Calculated properties

DFT-r2SCAN predicts that ordered Sn₀.₂₅Si₀.₇₅O₂ (P2/m) (uniaxially strained by +1.5% along [001]) has a hole effective mass (harmonic mean over directions) of 1.389 mₑ, an elastic strain energy of 1.615 meV atom⁻¹ and an axial stress under uniaxial loading (tensile positive) of 4.227 GPa.

WC predicts that Sc2InAlN4 (P2/m) (remark: doubtful) has a hole effective mass (harmonic mean over directions) of 0.687 mₑ.

DFT-PBEsol predicts that Hf₂GeO₆ (Immm) (remark: doubtful) has a hole effective mass (harmonic mean over directions) of 1.011 mₑ.

DFT-PBEsol gives La2ZnTiO6 (R-3) (-3% biaxial strain in the (0001) plane) a hole effective mass (harmonic mean over directions) of 0.817 mₑ, an elastic strain energy of 24.27 meV atom⁻¹ and a direction-averaged in-plane stress σip (positive for tension) of -10.64 GPa.

DFT-PBE predicts that LuScTa₂O₈ (C2) (biaxial ε∥ = -3%, (001) plane) has a hole effective mass (harmonic mean over directions) of 1.877 mₑ, an elastic strain energy of 16.56 meV atom⁻¹ and a direction-averaged in-plane stress σip (positive for tension) of -7.882 GPa.

DFT-PBE predicts that Zr2SSe3 (C2) (remark: doubtful) has a hole effective mass (harmonic mean over directions) of 2.151 mₑ.

r2SCAN+D4 predicts that ordered CsTlBr₁.₅Cl₁.₅ (Fmm2) has a hole effective mass (harmonic mean over directions) of 0.530 mₑ.

rev-vdW-DF2 gives scheelite SrWO4 (I41/a) (at 10 GPa) (remark: doubtful) a hole effective mass (harmonic mean over directions) of 2.197 mₑ.

DFT-PBE predicts that ordered BaAl₂As₀.₅P₁.₅ (P2₁) (uniaxially strained by -1% along [100]) has a hole effective mass (harmonic mean over directions) of 0.685 mₑ, an elastic strain energy of 0.443 meV atom⁻¹ and an axial stress under uniaxial loading (tensile positive) of -0.556 GPa.

LDA+U gives ordered CuIn₀.₅Ga₀.₅O₂ (P2/m) (remark: doubtful) a hole effective mass (harmonic mean over directions) of 2.267 mₑ.

GLLB-SC gives Na₂SrSnO₄ (P6̄m2) (uniaxially strained by +0.8% along [0001]) a hole effective mass (harmonic mean over directions) of 2.869 mₑ.

DFT-r2SCAN gives ordered Hg₀.₅Zn₀.₅S (P6₃mc) (under 4.5 GPa pressure) a hole effective mass (harmonic mean over directions) of 0.313 mₑ.

r2SCAN+rVV10 gives Pb₂AlTaO₆ (P4/mmm) a hole effective mass (harmonic mean over directions) of 0.506 mₑ.

DFT-PBEsol gives ordered Mg₀.₃₇₅Cd₀.₁₂₅Zn₀.₅O (Pm) (+2% strain along [001], no Poisson relaxation) a hole effective mass (harmonic mean over directions) of 0.652 mₑ, an elastic strain energy of 3.045 meV atom⁻¹ and an axial stress under uniaxial loading (tensile positive) of 4.238 GPa.

PBE+U predicts that CdVAsO6 (P-1) (remark: doubtful) has a hole effective mass (harmonic mean over directions) of 1.455 mₑ.

DFT-PBE predicts that ZrSiO₄ (zirconium(IV) silicate) (P4̄m2) (with the lattice vectors of ZrTiO₄) has a hole effective mass (harmonic mean over directions) of 0.666 mₑ.